DFT results

beta-Si3N4 (space group P63/m), rhenium incorporated on the silicon sublattice (Re_Si), charge 0, spin 1/2, about Cs symmetry, nucleus: Si with 4 N at 1.69 to 1.74 Å, 3.03 Å from the atom with the most spin, mean of 2 alike / DD-PBE0 on HSE06 geometries / spin-up minus spin-down electron count in the atom's Voronoi cell 0.007 electrons
monoclinic InGaZnO4 (space group P2/m), manganese incorporated on the gallium sublattice (Mn_Ga), Ga and Zn ordered in rows, charge -1, spin 5/2, about Cs symmetry, nucleus: Mn with 5 O at 2.06 to 2.27 Å, part of the defect and with the most spin / PBEsol on HSE06 geometries / spin-up minus spin-down electron count in the atom's Voronoi cell 4.443 electrons
m-ZrO2, molybdenum incorporated on the zirconium sublattice (Mo_Zr), charge 0, spin 1, about C1 symmetry, nucleus: Zr with 7 O at 2.06 to 2.26 Å, 3.45 Å from the atom with the most spin / PBEsol on HSE06 geometries / spin-up minus spin-down electron count in the atom's Voronoi cell 0.007 electrons
monoclinic HfO2 (space group P21/c), Y on Hf's site next to interstitial H, charge +1, spin 1/2, about C1 symmetry, nucleus: Hf with 7 O at 2.06 to 2.19 Å, 2.17 Å from the atom with the most spin / DD-PBE0 on HSE06 geometries / spin-up minus spin-down electron count in the atom's Voronoi cell -0.014 electrons
wurtzite GaN, phosphorus–boron defect pair (P_N–B_Ga), charge +1, spin 1/2, about Cs symmetry, nucleus: P with 1 B at 2.15 Å and 3 Ga at 2.25 to 2.26 Å, part of the defect and with the most spin / PBEsol on HSE06 geometries (remark: this charge is never the stable one) / spin-up minus spin-down electron count in the atom's Voronoi cell 0.253 electrons
diamond cubic Si, bismuth substitutional (Bi_Si), charge 0, spin 1/2, about Td symmetry, nucleus: Bi with 4 Si at 2.63 Å, part of the defect, 2.63 Å from the atom with the most spin / DD-PBE0 on HSE06 geometries (remark: the cell is far too small for this state) / spin-up minus spin-down electron count in the atom's Voronoi cell 0.011 electrons
zinc-blende GaP (space group F-43m), Au on Ga's site, charge +1, spin 3/2, about Td symmetry, nucleus: P with 3 Ga at 2.36 to 2.37 Å and 1 Au at 2.42 Å, 2.42 Å from the atom with the most spin, mean of 4 alike / r2SCAN on HSE06 geometries (remark: the ground state is unsure) / spin-up minus spin-down electron count in the atom's Voronoi cell 0.309 electrons
C (space group Fd-3m), Y on C's site, charge +2, spin 3/2, about C3v symmetry, nucleus: C with 4 C at 1.51 to 1.57 Å and 1 Y at 2.39 Å, 1.51 Å from the atom with the most spin, mean of 3 alike / r2SCAN on HSE06 geometries (remark: the ground state is unsure) / spin-up minus spin-down electron count in the atom's Voronoi cell 0.006 electrons
2H-AlN, zirconium–calcium defect pair (Zr_Al–Ca_Al), charge +1, spin 1/2, about C1 symmetry, nucleus: Ca with 5 N at 2.16 to 2.76 Å, part of the defect, 2.19 Å from the atom with the most spin / HSE06 / spin-up minus spin-down electron count in the atom's Voronoi cell 0.048 electrons / PAW-sphere s spin population of the atom 0.005 electrons / site-projected net spin of p character (PAW sphere) 0.015 electrons / d-orbital spin population in the atom's PAW sphere 0.031 electrons
3C-SiC (space group F-43m), P on Si's site next to a vacancy of C, 3C polytype, charge 0, spin 1/2, about Cs symmetry, nucleus: Si with 3 C at 1.88 to 1.98 Å, 3.03 Å from the atom with the most spin, mean of 2 alike / DD-PBE0 on HSE06 geometries / spin-up minus spin-down electron count in the atom's Voronoi cell 0.068 electrons
low quartz (SiO2), sulfur–carbon defect pair (S_O–C_O), charge +1, spin 1/2, about C1 symmetry, nucleus: Si with 3 O at 1.58 to 1.60 Å and 1 S at 2.27 Å, 3.61 Å from the atom with the most spin / r2SCAN on HSE06 geometries / spin-up minus spin-down electron count in the atom's Voronoi cell 0.050 electrons
zircon-type ZrSiO4, phosphorus–nitrogen defect pair (P_Si–N_O), charge -1, spin 1/2, about C1 symmetry, nucleus: Zr with 8 O at 2.20 to 2.32 Å, with the most spin / DD-PBE0 on HSE06 geometries (remark: this charge is never the stable one) / spin-up minus spin-down electron count in the atom's Voronoi cell 0.725 electrons
HfSiO4 (space group I41/amd), N on O's site next to Y on Hf's site, charge 0, spin 1, about Cs symmetry, nucleus: Y with 7 O at 2.19 to 2.38 Å and 1 N at 2.68 Å, part of the defect, 2.68 Å from the atom with the most spin / HSE06 / spin-up minus spin-down electron count in the atom's Voronoi cell 0.013 electrons / PAW-sphere s spin population of the atom -0.001 electrons / site-projected net spin of p character (PAW sphere) 0.007 electrons / d-orbital spin population in the atom's PAW sphere 0.008 electrons / f-electron spin density integrated over the atomic PAW sphere 0.003 electrons
HfZrO4 (space group Pc), F on O's site next to Y on Zr's site, polar orthorhombic phase, Hf and Zr in alternate (001) planes, charge +1, spin 1/2, on the O site with 1 Hf and 2 Zr at a mean 2.11 Å, about C1 symmetry, nucleus: Y with 1 F at 2.20 Å and 6 O at 2.20 to 2.37 Å, part of the defect, 2.37 Å from the atom with the most spin / PBEsol on HSE06 geometries (remark: a lower, rearranged state exists) / spin-up minus spin-down electron count in the atom's Voronoi cell -0.002 electrons
A-La2O3, vacancy–aluminum defect pair (V_O–Al_La), charge -2, spin 1, on the O site with 4 La at a mean 2.39 Å, about C1 symmetry, nucleus: La with 6 O at 2.38 to 2.85 Å, 3.92 Å from the atom with the most spin / r2SCAN on HSE06 geometries (remark: the ground state is unsure; probably depends on the cell's size) / spin-up minus spin-down electron count in the atom's Voronoi cell 0.176 electrons
diamond-cubic Ge (space group Fd-3m), C on Ge's site next to a vacancy of Ge, at the measured lattice, charge -1, spin 1/2, about Cs symmetry, nucleus: Ge with 1 C at 1.99 Å and 3 Ge at 2.48 to 2.51 Å, 1.99 Å from the atom with the most spin, mean of 3 alike / r2SCAN on HSE06 geometries (remark: sensitive to the k-mesh) / spin-up minus spin-down electron count in the atom's Voronoi cell -0.015 electrons
cubic Y2O3, hafnium–fluorine defect pair (Hf_Y–F_O), charge -2, spin 1, on the Y site with 6 O at a mean 2.28 Å, about C1 symmetry, nucleus: Y with 6 O at 2.23 to 2.39 Å, 3.8 Å from the atom with the most spin / HSE06 / spin-up minus spin-down electron count in the atom's Voronoi cell 0.140 electrons / PAW-sphere s spin population of the atom 0.006 electrons / site-projected net spin of p character (PAW sphere) 0.022 electrons / d-orbital spin population in the atom's PAW sphere 0.065 electrons / f-electron spin density integrated over the atomic PAW sphere 0.004 electrons
ZB GaAs, gallium–boron defect pair (Ga_As–B_Ga), charge +1, spin 1/2, about Cs symmetry, nucleus: Ga with 1 B at 2.09 Å and 2 Ga at 2.57 Å, part of the defect and with the most spin / DD-PBE0 on HSE06 geometries (remark: probably depends on the cell's size) / spin-up minus spin-down electron count in the atom's Voronoi cell 0.205 electrons
wurtzite ZnO (space group P63mc), tin–magnesium defect pair (Sn_Zn–Mg_Zn), charge +1, spin 1/2, about Cs symmetry, nucleus: Sn with 4 O at 2.02 to 2.03 Å, part of the defect and with the most spin / DD-PBE0 on HSE06 geometries (remark: probably depends on the cell's size) / spin-up minus spin-down electron count in the atom's Voronoi cell 0.183 electrons
corundum (Al2O3), gallium–chlorine defect pair (Ga_Al–Cl_O), charge 0, spin 1/2, about C1 symmetry, nucleus: O with 3 Al at 1.81 to 1.91 Å, 2.47 Å from the atom with the most spin / r2SCAN on HSE06 geometries (remark: this charge is never the stable one) / spin-up minus spin-down electron count in the atom's Voronoi cell 0.022 electrons
zinc-blende InP, germanium incorporated on the phosphorus sublattice (Ge_P), charge 0, spin 1/2, about C1 symmetry, nucleus: In with 3 P at 2.56 to 2.57 Å and 1 Ge at 2.57 Å, 2.57 Å from the atom with the most spin / PBEsol on HSE06 geometries (remark: sensitive to the k-mesh) / spin-up minus spin-down electron count in the atom's Voronoi cell 0.002 electrons